Computed values

Crystal	Space group	Functional	Result
Au2AlSn	No. 166	r²SCAN	plasma energy ħω_p 7.48 eV; rms electron group velocity at E_F 11.3 ×10⁵ m/s; ρ_0 × λ 10.2 ×10⁻¹⁶ Ω m²; minimum plasma frequency 7.45 eV; largest principal plasma frequency 7.53 eV; ρλ product along the best axis 9.96 ×10⁻¹⁶ Ω m²
BaLa3Te4	Cmmm	r2SCAN+rVV10	DOS at E_F 0.58 per eV per atom